Computed values

## CuScSnTe3 in C2/m, #12
r2SCAN+rVV10 results
computed energy band gap: 0.3 eV

## N4Pa3Se in P4/mmm, #123
r²SCAN results
worst-axis ρ_0λ: 148 ×10⁻¹⁶ Ω m²
current spin polarisation P: 100 %